Relaxed structures from a DFT study of Cd on Zn's site at the perfect screw dislocation in ZnTe (F-43m)

They can include metastable forms and reference structures, such as a clean host or a free molecule. Learned potentials proposed many of the starting structures, and made any amorphous part.

Carriers that the clean core traps (288 Te and 288 Zn atoms, charge +2), relaxed in r2SCAN:
576
Lattice="22.9788 -21.1906 2.1604 22.2197 21.1906 -2.162 0 0 17.2967" pbc="T T T"
Zn 32.451 11.054 -1.018
Te 14.89 10.082 -0.88
Zn 14.902 7.432 -0.757
Te 29.933 10.223 -0.795
Zn 17.391 10.959 -0.706
Te 17.39 13.605 -0.709
Zn 27.396 14.602 -0.671
Te 19.932 6.575 -0.568
Te 27.44 6.682 -0.584
Te 22.414 10.14 -0.609
Zn 24.905 11.053 -0.633
Te 24.901 13.701 -0.588
Zn 19.878 14.513 -0.586
Zn 22.419 7.493 -0.531
Zn 19.957 3.928 -0.373
Zn 27.444 4.046 -0.406
Te 19.859 17.161 -0.443
Zn 22.337 18.082 -0.396
Te 24.981 3.109 -0.311
Te 22.243 20.725 -0.108
Zn 36.584 0.325 -0.029
Zn 25.083 0.475 0.04
Te 15.211 -0.554 0.149
Te 22.627 -0.462 0.055
Te 30.053 -0.406 0.117
Zn 17.654 0.375 0.058
Zn 22.719 -3.106 0.343
Te 6.102 3.157 0.341
Te 27.765 -3.929 0.448
Zn 38.77 3.883 0.512
Zn 15.232 -3.172 0.565
Zn 30.281 -3.084 0.565
Zn 8.55 4.102 0.645
Te 36.292 2.953 0.745
Te 8.591 6.724 0.767
Te 32.827 -7.488 0.862
Zn 12.749 -6.672 0.968
Te 12.745 -4.039 0.97
Zn 33.72 7.532 1.035
Te 11.113 10.143 1.022
Zn 35.347 -6.667 1.144
Te 35.347 -4.03 1.129
Zn 11.122 7.493 1.128
Te 33.715 10.171 1.115
Te 10.227 -7.487 1.252
Zn 13.628 10.976 1.25
Te 13.685 2.946 1.411
Te 16.161 6.53 1.443
Te 31.194 6.735 1.362
Zn 28.669 11.097 1.392
Zn 16.129 14.469 1.445
Zn 37.846 -3.182 1.542
Zn 7.664 -3.081 1.544
Zn 31.149 4.116 1.485
Te 18.654 10.083 1.471
Te 26.173 10.194 1.521
Zn 21.145 10.997 1.548
Te 28.671 13.743 1.463
Zn 16.169 3.867 1.638
Te 23.688 6.631 1.642
Zn 18.654 7.432 1.569
Zn 26.173 7.55 1.579
Te 21.143 13.646 1.573
Zn 23.632 14.559 1.588
Te 5.152 -3.937 1.657
Te 23.606 17.209 1.741
Te 21.241 3.059 1.824
Te 28.708 3.158 1.771
Zn 23.713 3.988 1.828
Te 7.418 -0.413 1.968
Te 37.851 -0.576 2.05
Zn 40.283 0.374 2.074
Zn 2.478 0.476 2.066
Te 18.915 -0.508 2.243
Te 26.346 -0.422 2.233
Zn 13.814 0.318 2.206
Zn 21.37 0.424 2.187
Zn 28.784 0.544 2.231
Zn 24.087 -17.201 2.446
Zn 9.677 0.697 2.45
Te 21.615 -18.132 2.457
Te 23.991 -3.975 2.527
Zn 18.973 -3.152 2.542
Zn 4.837 4.044 2.518
Te 24.062 -14.556 2.635
Zn 26.477 -3.068 2.571
Te 40.086 2.999 2.599
Zn 19.041 -13.746 2.715
Zn 26.546 -13.64 2.698
Zn 21.528 -10.185 2.729
Te 21.525 -7.534 2.7
Zn 24.014 -6.626 2.685
Te 16.499 -4.061 2.717
Te 19.037 -11.094 2.807
Te 26.549 -10.993 2.756
Te 29.051 -7.446 2.811
Zn 16.51 -6.702 2.833
Te 31.579 -3.92 2.799
Te 9.862 3.255 2.839
Te 16.548 -14.649 2.851
Zn 29.044 -10.095 2.888
Zn 14.017 -10.206 3.037
Zn 31.564 -6.581 2.98
Te 34.254 -0.498 3.015
Zn 35.048 3.929 3.017
Te 14.011 -7.563 3.097
Te 34.997 6.582 3.12
Zn 11.5 -3.097 3.164
Te 36.604 -7.57 3.341
Zn 34.106 -3.091 3.273
Te 12.389 6.577 3.346
Zn 32.448 11.062 3.318
Te 11.643 -0.503 3.424
Te 14.888 10.079 3.444
Zn 8.964 -6.577 3.461
Zn 12.431 3.924 3.461
Zn 29.919 7.594 3.546
Te 29.93 10.229 3.533
Te 8.972 -3.919 3.633
Te 32.47 3.257 3.604
Zn 14.901 7.429 3.567
Zn 17.392 10.947 3.618
Te 17.395 13.59 3.612
Te 39.104 -4.084 3.711
Te 27.436 6.682 3.741
Te 22.412 10.14 3.715
Zn 24.904 11.053 3.691
Te 24.9 13.701 3.736
Zn 19.88 14.507 3.738
Zn 27.395 14.602 3.653
Te 19.93 6.576 3.756
Zn 22.417 7.493 3.792
Zn 41.576 -3.16 3.894
Zn 3.871 -3.07 3.859
Te 17.48 3.002 3.862
Zn 27.441 4.045 3.921
Te 19.865 17.153 3.879
Zn 22.339 18.079 3.927
Zn 32.28 0.699 3.978
Te 24.978 3.109 4.014
Zn 19.955 3.929 3.95
Te 41.531 -0.518 4.207
Te 3.729 -0.425 4.191
Zn 6.164 0.543 4.187
Te 22.247 20.722 4.223
Zn 36.406 0.318 4.276
Zn 43.979 0.424 4.252
Te 22.628 -0.463 4.377
Zn 17.653 0.375 4.38
Zn 25.085 0.474 4.358
Te 15.21 -0.554 4.473
Te 30.023 -0.415 4.454
Te 25.351 -18.081 4.585
Zn 20.339 -17.257 4.659
Te 20.24 -4.023 4.715
Zn 22.718 -3.107 4.666
Te 6.101 3.157 4.667
Zn 22.798 -13.693 4.81
Te 27.754 -3.936 4.774
Zn 38.775 3.863 4.826
Te 20.312 -14.61 4.852
Te 27.81 -14.508 4.862
Te 22.793 -11.045 4.887
Zn 25.283 -10.136 4.91
Te 25.281 -7.486 4.862
Zn 20.26 -6.672 4.861
Zn 27.775 -6.59 4.946
Zn 15.231 -3.172 4.889
Zn 30.266 -3.085 4.888
Zn 17.775 -10.223 4.986
Te 17.772 -7.576 4.984
Zn 8.549 4.101 4.97
Zn 15.289 -13.753 5.052
Zn 30.296 -13.607 5.065
Te 30.307 -10.969 5.074
Te 36.288 2.941 5.07
Te 8.59 6.722 5.092
Te 15.276 -11.104 5.166
Te 32.824 -7.494 5.187
Zn 32.825 -10.144 5.303
Zn 12.749 -6.671 5.295
Te 12.745 -4.038 5.295
Zn 33.733 7.493 5.337
Te 11.112 10.139 5.347
Te 33.719 10.143 5.43
Zn 35.346 -6.675 5.472
Te 35.345 -4.043 5.459
Zn 11.121 7.49 5.453
Te 10.226 -7.481 5.581
Zn 13.627 10.972 5.576
Te 13.685 2.945 5.735
Te 31.197 6.728 5.679
Zn 28.665 11.101 5.718
Zn 31.158 4.109 5.791
Te 16.161 6.529 5.768
Te 18.653 10.083 5.8
Te 26.17 10.195 5.846
Te 28.669 13.746 5.789
Zn 16.131 14.451 5.761
Zn 37.84 -3.191 5.862
Zn 7.664 -3.081 5.869
Zn 18.654 7.433 5.896
Zn 26.169 7.551 5.903
Zn 21.144 10.996 5.873
Te 21.141 13.645 5.9
Zn 23.63 14.559 5.914
Te 5.152 -3.936 5.981
Zn 16.169 3.867 5.963
Te 23.685 6.631 5.966
Te 21.237 3.058 6.148
Te 28.709 3.158 6.093
Te 23.604 17.207 6.067
Zn 23.708 3.988 6.151
Te 37.82 -0.58 6.296
Te 7.418 -0.413 6.293
Zn 40.257 0.365 6.388
Zn 2.479 0.475 6.393
Zn 13.814 0.318 6.531
Zn 21.367 0.423 6.508
Te 18.913 -0.509 6.566
Te 26.331 -0.425 6.56
Zn 28.765 0.544 6.557
Te 21.616 -18.133 6.786
Zn 24.087 -17.201 6.773
Zn 9.677 0.697 6.775
Zn 4.834 4.043 6.844
Te 23.986 -3.978 6.853
Zn 18.971 -3.153 6.866
Zn 26.471 -3.07 6.896
Te 40.073 2.991 6.929
Te 24.062 -14.557 6.961
Zn 19.036 -13.752 7.039
Zn 26.546 -13.641 7.023
Te 21.522 -7.537 7.025
Zn 24.011 -6.629 7.01
Te 16.497 -4.063 7.041
Te 19.035 -11.099 7.131
Te 26.548 -10.995 7.081
Zn 21.525 -10.189 7.054
Te 29.048 -7.449 7.136
Te 31.574 -3.923 7.119
Te 16.545 -14.663 7.173
Zn 29.043 -10.097 7.212
Zn 16.508 -6.706 7.158
Te 9.863 3.255 7.163
Zn 31.561 -6.581 7.302
Zn 14.014 -10.213 7.36
Te 14.01 -7.569 7.422
Te 34.26 -0.508 7.379
Zn 35.052 3.915 7.356
Te 34.998 6.57 7.444
Zn 11.5 -3.097 7.489
Zn 34.102 -3.102 7.598
Zn 32.452 11.049 7.633
Te 36.602 -7.577 7.668
Te 11.643 -0.503 7.749
Te 12.39 6.577 7.671
Zn 8.963 -6.574 7.789
Zn 12.432 3.925 7.786
Te 14.89 10.079 7.77
Te 32.464 3.259 7.921
Zn 14.902 7.429 7.892
Zn 29.92 7.591 7.862
Te 29.93 10.226 7.854
Zn 17.391 10.956 7.946
Te 17.39 13.6 7.944
Te 39.118 -4.109 8.007
Te 8.972 -3.917 7.959
Te 22.412 10.14 8.041
Zn 24.903 11.053 8.016
Zn 27.394 14.603 7.979
Te 19.93 6.575 8.082
Te 27.435 6.683 8.063
Zn 22.417 7.493 8.118
Te 24.899 13.701 8.062
Zn 19.876 14.512 8.063
Zn 41.577 -3.163 8.21
Zn 3.869 -3.071 8.184
Te 17.48 3.001 8.188
Zn 27.435 4.047 8.237
Te 19.857 17.158 8.207
Zn 32.273 0.704 8.287
Te 24.973 3.108 8.335
Zn 19.956 3.928 8.276
Zn 22.333 18.079 8.252
Te 41.513 -0.526 8.52
Te 3.73 -0.426 8.518
Zn 6.165 0.543 8.512
Te 22.239 20.723 8.542
Zn 36.475 0.234 8.598
Zn 43.959 0.42 8.571
Te 22.617 -0.465 8.701
Zn 17.654 0.374 8.705
Zn 25.07 0.474 8.681
Te 15.211 -0.555 8.797
Te 30.018 -0.414 8.774
Te 25.348 -18.082 8.913
Zn 20.327 -17.265 8.985
Te 20.236 -4.026 9.039
Zn 22.714 -3.109 8.991
Te 6.103 3.157 8.991
Zn 22.793 -13.697 9.135
Te 27.754 -3.936 9.098
Te 20.307 -14.616 9.176
Te 27.808 -14.509 9.187
Te 22.79 -11.048 9.211
Zn 25.281 -10.137 9.235
Te 25.28 -7.487 9.186
Zn 20.257 -6.675 9.186
Zn 15.231 -3.173 9.214
Zn 30.266 -3.083 9.208
Zn 38.75 3.856 9.159
Zn 17.772 -10.228 9.31
Te 17.77 -7.58 9.308
Zn 27.775 -6.59 9.27
Zn 8.551 4.102 9.294
Zn 15.288 -13.762 9.374
Zn 30.294 -13.608 9.39
Te 30.305 -10.97 9.398
Te 36.281 2.902 9.405
Te 8.591 6.724 9.416
Te 15.275 -11.111 9.49
Te 32.822 -7.497 9.509
Zn 32.823 -10.146 9.627
Zn 12.748 -6.675 9.618
Te 12.745 -4.041 9.619
Zn 33.733 7.49 9.657
Te 11.114 10.143 9.671
Zn 35.34 -6.673 9.796
Te 35.355 -4.047 9.776
Zn 11.122 7.493 9.778
Te 33.718 10.14 9.752
Te 10.227 -7.491 9.902
Zn 13.63 10.975 9.9
Te 31.193 6.731 9.998
Zn 28.667 11.098 10.04
Zn 37.872 -3.178 10.131
Te 13.686 2.945 10.06
Zn 31.141 4.115 10.097
Te 16.161 6.53 10.093
Te 18.653 10.085 10.125
Te 28.67 13.744 10.112
Zn 16.131 14.48 10.097
Zn 7.663 -3.08 10.194
Zn 18.654 7.435 10.22
Zn 26.171 7.55 10.227
Te 26.171 10.194 10.17
Zn 21.144 10.998 10.198
Te 21.141 13.647 10.224
Zn 23.63 14.56 10.238
Te 5.151 -3.936 10.306
Zn 16.17 3.867 10.287
Te 23.687 6.631 10.291
Te 28.697 3.158 10.411
Te 23.603 17.209 10.391
Te 21.239 3.058 10.474
Zn 23.71 3.988 10.477
Te 7.419 -0.412 10.618
Te 37.776 -0.65 10.653
Zn 40.176 0.31 10.689
Zn 2.473 0.474 10.716
Zn 21.368 0.423 10.837
Te 18.913 -0.51 10.892
Te 26.317 -0.428 10.88
Zn 13.815 0.318 10.855
Zn 28.745 0.544 10.868
Te 21.603 -18.137 11.114
Zn 24.076 -17.205 11.099
Zn 9.678 0.697 11.1
Te 23.983 -3.981 11.177
Zn 18.971 -3.154 11.191
Zn 26.468 -3.073 11.219
Zn 4.835 4.045 11.166
Te 24.058 -14.56 11.286
Zn 26.543 -13.641 11.348
Te 21.52 -7.54 11.35
Zn 24.009 -6.631 11.334
Te 40.048 2.959 11.254
Zn 19.031 -13.757 11.363
Te 26.548 -10.995 11.405
Zn 21.522 -10.192 11.378
Te 16.497 -4.065 11.366
Te 31.589 -3.909 11.437
Te 16.54 -14.67 11.499
Te 19.031 -11.104 11.456
Zn 29.044 -10.093 11.536
Te 29.054 -7.444 11.459
Zn 16.507 -6.707 11.482
Te 9.863 3.256 11.487
Zn 31.568 -6.571 11.622
Zn 35.019 3.893 11.648
Zn 14.014 -10.216 11.683
Te 14.009 -7.572 11.745
Te 34.335 -0.452 11.719
Zn 11.499 -3.097 11.812
Te 34.989 6.558 11.765
Zn 34.118 -3.059 11.893
Te 36.609 -7.574 11.988
Te 12.391 6.579 11.995
Zn 32.451 11.053 11.953
Zn 8.964 -6.578 12.108
Te 11.644 -0.504 12.072
Zn 12.433 3.926 12.11
Te 14.891 10.081 12.094
Te 32.437 3.244 12.222
Zn 14.903 7.431 12.217
Zn 29.922 7.59 12.186
Te 29.932 10.226 12.178
Te 8.972 -3.92 12.281
Zn 17.391 10.958 12.27
Zn 24.904 11.053 12.34
Te 17.391 13.603 12.269
Zn 27.395 14.602 12.303
Te 39.1 -4.077 12.35
Te 19.931 6.576 12.406
Te 27.438 6.682 12.388
Zn 22.418 7.493 12.442
Te 22.413 10.14 12.364
Te 24.9 13.701 12.385
Zn 19.878 14.512 12.388
Zn 41.566 -3.162 12.543
Zn 3.868 -3.07 12.508
Zn 32.221 0.673 12.479
Te 17.481 3.002 12.512
Te 19.859 17.16 12.531
Zn 19.957 3.929 12.6
Zn 27.44 4.045 12.564
Zn 22.335 18.081 12.577
Te 24.978 3.108 12.662
Te 41.503 -0.515 12.831
Te 3.728 -0.425 12.84
Zn 6.163 0.544 12.836
Zn 43.956 0.418 12.892
Te 22.238 20.725 12.864
Te 22.623 -0.464 13.029
Zn 17.654 0.375 13.03
Zn 25.079 0.474 13.012
Te 15.211 -0.554 13.121
Te 29.993 -0.423 13.084
Te 25.349 -18.082 13.234
Zn 20.299 -17.278 13.313
Zn 22.715 -3.109 13.317
Te 6.103 3.158 13.314
Te 20.237 -4.026 13.364
Te 27.753 -3.941 13.421
Te 20.298 -14.625 13.502
Te 27.81 -14.507 13.51
Zn 22.785 -13.703 13.459
Te 22.787 -11.052 13.535
Te 25.279 -7.49 13.51
Zn 20.257 -6.676 13.51
Zn 15.231 -3.173 13.537
Zn 30.263 -3.086 13.519
Zn 38.753 3.831 13.479
Zn 17.77 -10.23 13.634
Zn 25.278 -10.14 13.559
Te 17.769 -7.582 13.632
Zn 27.774 -6.594 13.593
Zn 8.551 4.104 13.618
Zn 15.279 -13.767 13.696
Zn 30.296 -13.604 13.713
Te 30.309 -10.965 13.722
Te 8.592 6.726 13.74
Te 15.271 -11.115 13.814
Te 32.829 -7.485 13.832
Zn 35.649 0.398 13.799
Te 36.19 3.028 13.819
Zn 32.827 -10.138 13.95
Zn 12.748 -6.673 13.94
Te 12.745 -4.04 13.942
Zn 33.732 7.499 13.974
Te 11.115 10.146 13.994
Zn 35.352 -6.674 14.115
Te 35.366 -4.034 14.078
Zn 11.123 7.495 14.101
Te 33.717 10.149 14.073
Te 10.227 -7.489 14.224
Zn 13.63 10.979 14.223
Te 31.199 6.727 14.321
Te 13.686 2.946 14.384
Zn 31.153 4.109 14.42
Te 16.162 6.53 14.417
Te 18.654 10.086 14.448
Zn 28.669 11.097 14.365
Te 28.671 13.743 14.436
Zn 16.13 14.485 14.416
Zn 37.851 -3.161 14.503
Zn 7.663 -3.081 14.516
Zn 18.655 7.434 14.544
Te 26.173 10.194 14.494
Zn 21.145 10.998 14.522
Te 21.142 13.648 14.548
Te 5.151 -3.937 14.63
Zn 16.17 3.868 14.611
Te 23.688 6.631 14.615
Zn 26.173 7.55 14.552
Zn 23.631 14.56 14.562
Te 28.71 3.158 14.74
Te 23.604 17.21 14.715
Te 21.24 3.059 14.798
Zn 23.712 3.988 14.802
Te 7.418 -0.412 14.941
Te 37.835 -0.543 14.964
Zn 40.28 0.402 15.016
Zn 2.473 0.475 15.039
Te 18.914 -0.508 15.216
Te 26.337 -0.424 15.21
Zn 13.815 0.318 15.179
Zn 21.369 0.424 15.161
Zn 28.771 0.548 15.207
Te 21.609 -18.136 15.429
Zn 24.081 -17.203 15.418
Zn 9.677 0.697 15.422
Te 23.988 -3.978 15.501
Zn 18.972 -3.153 15.515
Zn 26.475 -3.07 15.544
Zn 4.836 4.045 15.49
Te 24.061 -14.558 15.608
Te 40.079 3.009 15.578
Zn 19.019 -13.764 15.684
Zn 26.545 -13.64 15.671
Te 26.55 -10.993 15.728
Zn 21.52 -10.194 15.701
Te 21.522 -7.541 15.673
Zn 24.011 -6.63 15.658
Te 16.497 -4.062 15.69
Te 16.524 -14.683 15.823
Te 19.029 -11.108 15.779
Te 29.056 -7.442 15.783
Zn 16.508 -6.705 15.805
Te 31.586 -3.908 15.762
Te 9.863 3.256 15.811
Zn 29.046 -10.092 15.86
Zn 31.57 -6.574 15.95
Zn 14.014 -10.211 16.005
Zn 35.032 4.025 16.036
Te 14.01 -7.567 16.068
Zn 11.5 -3.097 16.136
Te 34.328 -0.483 16.1
Te 34.986 6.65 16.12
Zn 34.128 -3.135 16.2
Te 36.607 -7.566 16.314
Te 12.39 6.579 16.318
Zn 8.964 -6.577 16.432
Te 11.643 -0.503 16.396
Zn 12.432 3.926 16.433
Zn 29.927 7.587 16.512
Te 8.973 -3.919 16.605
Te 32.463 3.308 16.574
Te 39.101 -4.065 16.681
Zn 3.87 -3.07 16.832
Te 17.481 3.002 16.836
Zn 41.576 -3.154 16.863
Zn 32.269 0.766 16.881
Te 41.51 -0.51 17.165
Te 3.728 -0.424 17.162
Zn 43.965 0.423 17.218
Zn 6.164 0.543 17.159
Te 25.35 -18.081 17.556
Zn 20.337 -17.254 17.627
Te 20.24 -4.022 17.687
Te 20.308 -14.608 17.822
Te 27.811 -14.507 17.834
Zn 22.795 -13.692 17.781
Te 25.284 -7.483 17.833
Zn 20.261 -6.671 17.833
Te 22.792 -11.043 17.858
Zn 25.284 -10.133 17.882
Zn 27.78 -6.585 17.918
Zn 15.294 -13.743 18.024
Zn 30.296 -13.605 18.037
Te 30.309 -10.966 18.046
Zn 17.778 -10.22 17.957
Te 17.774 -7.573 17.956
Te 15.279 -11.095 18.137
Zn 32.827 -10.141 18.275
